Calculated properties

formula & case & functional & remark & quadrupole coupling C_Q of ¹⁷O [MHz] \\
\hline
low-density amorphous InGaZnO4 (5.24 g/cm³) & O atom (bonded to 3 In and 1 Zn; 3.48 Å from the defect) at interstitial H (charge +1; as a hydroxyl; nearest metals Ga at 2.3 Å, Zn at 2.6 Å, In at 2.6 Å, Zn at 3.1 Å and Zn at 3.4 Å) & HSE06 on r2SCAN geometries & such values missed their lab check; a learned potential made the glass & -1.89 \\